At the PBEsol level, the (110) surface of Cd2SeTe (space group I-42d) (8.9 Å film) shows a calculated band gap of 1.37 eV.

At the PBEsol level, lead at the indium position (Pb_{In}) in CuAu-ordered copper indium disulfide (space group P4̄m2, No. 115) (1 in every 8 substituted) shows a substitution energy of 1.27 eV.

At the r2SCAN+rVV10 level, Se substituting for O (site 1 of 2) in Ni2InTaO6 (space group R3) (1 in 24) shows a calculated widest band gap in the vicinity of the Fermi level of 1.936 eV and a calculated HOMO-LUMO energy gap ΔEHL of 1.936 eV.

According to AM05, NbPt₈ (space group I4/mmm, No. 139) has a D(E) averaged from about 0.4 eV below to about 0.4 eV above EF of 0.823 states/eV per atom.

According to rVV10, WAs (space group Cmcm, No. 63) has a D(E) averaged from about 0.4 eV below to about 0.4 eV above EF of 0.565 states/eV per atom.

According to HSE06, the (010) surface of PtAg (space group Pmmn) (7.1 Å film) (remark: doubtful) has a WF of 5.13 eV.

At the r2SCAN+SOC level, a (100) slab of MgHg₂Se₃ (space group Imm2, No. 44) (film thickness 4.3 Å) (remark: doubtful: it includes the strain energy of another functional's geometry) shows a surface formation energy of 0.25 J m-2.

At the r²SCAN level, a (010) slab of Au₅Ag (space group Cmmm, No. 65) (film thickness 12.4 Å) (remark: doubtful) shows a WF of 4.96 eV.

At the vdW-DF-C09 level, the (10-10) surface of BaHfS3 (space group R-3c) (6.1 Å film) shows an ionization potential (IP) of 5.45 eV.

At the r²SCAN level, a (100) slab of RhPd₈ (space group I4/mmm, No. 139) (film thickness 8.2 Å) shows a ⟨dNN⟩ of 2.681 Å, a slab thickness d between the centres of the outermost atoms of 6.741 Å and a smallest interatomic separation of 2.673 Å.

At the PBEsol level, the (110) surface of FeCo5 (space group P4/mmm) (10.4 Å film) shows a surface formation energy of 2.95 J m-2.

At the LDA level, BaPdO₃ (space group C2/m, No. 12) shows a calculated band gap of 1.38 eV.

According to r²SCAN, antimony at the sulfur position (Sb_{S}) (next to 6 Sr) in Sr₄PbS₅ (space group I4/mmm, No. 139) (1 in every 25 substituted) has an a-axis lattice constant of 4.283 Å, a c-axis length of 30.36 Å, a mean dopant–neighbour distance over the 6 closest atoms of 3.188 Å and an atomic volume change ΔΩ/Ω0 of 1.567 %.

At the rMS-RPBEl level, a neutral H interstitial in Y2Pt2Pd4B (space group I4/mmm) (36-atom cell) shows a D(E) averaged from about 0.4 eV below to about 0.4 eV above EF of 0.373 states/eV per atom.

According to HSE06, a (001) slab of thallium(I) astatide (space group Fm3̄m, No. 225) (film thickness 3.5 Å) has a calculated direct gap Eg,dir of 2.873 eV.

At the PBEsol level, Ca3LaAu4 (space group Im-3m) shows a D(E) averaged from about 0.4 eV below to about 0.4 eV above EF of 0.653 states/eV per atom.